{"compound": "Ba2YTaO6", "space_group": "Fm-3m", "method": "r²SCAN+rVV10", "magnetic moment [μ_B/atom]": 0.00}